First-principles data

Sb2SiO5 (Cmc21) by r2SCAN meta-GGA → density 5.35 g/cm³, energy above competing phases 60 meV/atom, cohesive energy 4.95 eV/atom
V4Cd2C3 (R-3m), no spin by r2SCAN meta-GGA → density 7.17 g/cm³, cohesive energy 5.28 eV/atom, states at Fermi level 0.55 per eV per atom
Au1 O32 Sc7 Y8 (Cm) by r2SCAN meta-GGA → density 5.02 g/cm³, cohesive energy 6.15 eV/atom
La3Os4Ir2 (P-3m1) by r2SCAN+rVV10 → density 15.18 g/cm³, energy above competing phases 123 meV/atom, cohesive energy 7.19 eV/atom, states at Fermi level 0.80 per eV per atom
B1 Ni4 Y1 (P6/mmm), spin-paired calculation by r2SCAN meta-GGA → density 7.62 g/cm³, cohesive energy 5.28 eV/atom, states at Fermi level 0.376 per eV per atom
BaSi2O5 (P21/c) by r2SCAN meta-GGA → density 3.88 g/cm³, energy above competing phases 43 meV/atom, cohesive energy 6.33 eV/atom; vs experiment: BaSi2O5 (Pnma): density 3.73 g/cm³ (given as specific gravity)
FePd3 (I4/mmm) by r2SCAN meta-GGA → density 10.82 g/cm³, energy above competing phases 6 meV/atom, cohesive energy 4.39 eV/atom, states at Fermi level 0.46 per eV per atom
F1 Li7 O3 (P-3m1) by r2SCAN meta-GGA → density 2.11 g/cm³, energy above competing phases 16 meV/atom, cohesive energy 4.04 eV/atom
Mo1 S2 (P-62c) by rev-vdW-DF2 → density 4.74 g/cm³, energy above competing phases 13 meV/atom; vs experiment: Mo1 S2 (molybdenite, P63/mmc): density 4.9982 g/cm³ (299 K, X-ray diffraction)
Bi2 Sr9 Te6 (C2/m) by r2SCAN+rVV10 → density 4.98 g/cm³, energy above competing phases 43 meV/atom, cohesive energy 3.93 eV/atom
Bi24 Cu7 Fe1 O48 (C2) by r2SCAN+U → density 8.50 g/cm³
C2 Ga1 Hf3 (P-3m1) by r2SCAN meta-GGA → density 11.65 g/cm³, energy above competing phases 15 meV/atom, cohesive energy 7.13 eV/atom, states at Fermi level 0.20 per eV per atom
Ge3Se5F2 (P21) by optB86b-vdW → density 4.35 g/cm³, energy above competing phases 27 meV/atom
Au1 N1 Sc2 (Cmcm), spin-paired calculation by r2SCAN meta-GGA → density 8.06 g/cm³, cohesive energy 5.45 eV/atom, states at Fermi level 0.674 per eV per atom
HoVO4 (I41/a) by r2SCAN meta-GGA → density 6.68 g/cm³, energy above competing phases 22 meV/atom
Ba1 Mo3 O10 (P21/c) by r2SCAN meta-GGA → density 5.00 g/cm³, energy above competing phases 6 meV/atom, cohesive energy 5.74 eV/atom
Cu3AuP4N8 (P-4) by r2SCAN meta-GGA → density 6.45 g/cm³, energy above competing phases 163 meV/atom, cohesive energy 4.31 eV/atom
Au1 Lu3 O6 (P-1) by r2SCAN meta-GGA → density 10.47 g/cm³, energy above competing phases -31 meV/atom, cohesive energy 6.27 eV/atom
palmierite-type Ba3(PO4)2 by r2SCAN meta-GGA → density 5.22 g/cm³, energy above competing phases -144 meV/atom, cohesive energy 5.89 eV/atom; vs experiment: density 5.25 g/cm³
BaLaTi2N4 (P4mm) by r2SCAN meta-GGA → density 5.94 g/cm³, energy above competing phases 81 meV/atom, cohesive energy 5.86 eV/atom, states at Fermi level 0.42 per eV per atom
Au2 Cu1 (I4/mmm) by r2SCAN meta-GGA → density 16.27 g/cm³, energy above competing phases -5 meV/atom, cohesive energy 3.63 eV/atom, states at Fermi level 0.28 per eV per atom
CuGeO3 (C2/m) by r2SCAN+U → density 4.82 g/cm³, energy above competing phases 33 meV/atom; vs experiment: CuGeO3 (Pmma): density 5.11 g/cm³
N2 O3 Zr3 (C2/c) by r2SCAN meta-GGA → density 5.73 g/cm³, energy above competing phases 140 meV/atom, cohesive energy 7.16 eV/atom
C7 Zr8 (Fm-3m) by r2SCAN meta-GGA → density 6.47 g/cm³, energy above competing phases 26 meV/atom, cohesive energy 7.54 eV/atom, states at Fermi level 0.10 per eV per atom